Computed values

When barium monoaluminate (BaAl2O4) in P21/m, no. 11 is calculated with HSE06, the strong-absorption edge at α = 10 × 10⁴ cm⁻¹ is 6.473 eV, the R(589 nm) is 7.867 %, the real part of the complex refractive index at 589 nm is 1.780, the optical extinction coefficient at a wavelength of 589 nm is 0.000, the real part of the complex refractive index at 193 nm is 2.096 and the optical extinction coefficient at a wavelength of 193 nm is 0.132. As measured, BaAl2O4 (P63) has a refractive index of 1.683 (at 589 nm). We ran r²SCAN0 on PbTi3O7 in P21/m, no. 11 and found that its strong-absorption edge at α = 10 × 10⁴ cm⁻¹ is 5.194 eV, its R(589 nm) is 15.02 %, its real part of the complex refractive index at 589 nm is 2.265, its optical extinction coefficient at a wavelength of 589 nm is 0.000, its real part of the complex refractive index at 193 nm is 2.968 and its optical extinction coefficient at a wavelength of 193 nm is 1.443.